{"formula": "tungsten silicide WSi2", "sg": "I4/mmm, no. 139", "case": "silver interstitial migration", "xc": "RPBE on r2SCAN geometries", "remark": "not checked against measurements; may not be converged with the cell's size", "dissolution energy of Ag at the rate-limiting saddle point (reference: bulk silver) [eV]": 9.49}
{"formula": "wurtzite Al0.75Sc0.25N with Zr on 6.25% of the cation sites and compensating vacancies on 2.08% of the cation sites", "case": "(0001) film at +3% biaxial strain, one quasi-random Al32Sc12Zr3N48 cell, single domain", "xc": "r²SCAN", "remark": "not checked against measurements", "elastic stiffness coefficient c11 (Voigt notation) [GPa]": 275, "elastic stiffness coefficient c12 (Voigt notation) [GPa]": 126, "elastic stiffness coefficient c13 (Voigt notation) [GPa]": 122, "elastic stiffness coefficient c33 (Voigt notation) [GPa]": 144, "elastic stiffness coefficient c44 (Voigt notation) [GPa]": 124}
{"formula": "gaseous Sn(SiH2Cl)Cl3", "xc": "ωB97X-D3(BJ)", "permanent electric dipole moment (μ) [D]": 3.46}
{"formula": "aqueous-phase scission of the Si-O linkage by HF with H3O⁺ in the Si(CH3)2(OH)-OH cluster representing a low-κ organosilicate dielectric", "case": "extra explicit H2O: 3, etchant: 1 mol/L, preassociated, pathway: direct, no adduct", "xc": "DLPNO-CCSD(T)/CBS//B3LYP-D4 plus ωB97M-V/SMD solvation", "remark": "this method missed its lab check", "largest free energy barrier at 25 °C measured from the reactants or any preceding minimum [kJ/mol]": 64.8, "log10 of the reaction rate per bond in 1/s from the Eyring equation at 25 °C with the preassociated etchant complex at 1 M": 1.4}
{"formula": "RuAl", "sg": "Pm-3m", "case": "in shear on (112) along [11-1], other stresses relaxed", "xc": "r²SCAN", "remark": "run without spin, though a magnetic state lies lower at the highest stress; past the first instability in r2SCAN", "true shear stress τ at γ = 21% [GPa]": 20.2, "true shear stress τ at γ = 24.5% [GPa]": 21.2, "true shear stress τ at γ = 26.5% [GPa]": 21.4, "true shear stress τ at γ = 28% [GPa]": 21.3, "true shear stress τ at γ = 31.5% [GPa]": 20.4}
{"formula": "extra cobalt atom in porous organosilicate glass (SiCOH) with a 2:3 methyl-to-Si ratio", "case": "averaged over the lowest-energy site in each cell", "xc": "r2SCAN+rVV10 on r2SCAN geometries", "remark": "not checked against measurements; the glass is a bond-switching model", "(2+/1+) double donor level above the valence band [eV]": 1.36, "(1+/0) donor level above the valence band [eV]": 3.70, "(0/1-) acceptor level above the valence band [eV]": 5.01}
{"formula": "amorphous mixed oxide of indium, gallium and zinc in the atomic proportions 1:3:2", "case": "In atom (bonded to 4 O; to 5 O without the defect; 3.51 Å from the defect) at an O vacancy holding two H (charge 0; as two H on metals; the missing O was bonded to 2 In, 1 Ga and 1 Zn; nearest metals In at 1.6 Å, Ga at 1.8 Å, Zn at 2.7 Å, In at 3.3 Å and Ga at 3.8 Å)", "xc": "r²SCAN", "remark": "such values missed their lab check, which had only other elements; a learned potential made the glass; the structure isn't a minimum in HSE06; includes a lasting rearrangement of the glass", "indium-115 quadrupolar coupling C_Q [MHz]": -133, "electric field gradient asymmetry parameter": 0.40}
{"formula": "isolated neutral Ti–Tc diatomic system", "case": "lowest electronic state found, head-on collision, vs. center-of-mass energy", "xc": "scalar-relativistic PBE0", "remark": "not checked against measurements", "distance of closest approach r0 at E = 1000 eV [Å]": 0.583, "distance of closest approach r0 at E = 3000 eV [Å]": 0.4016}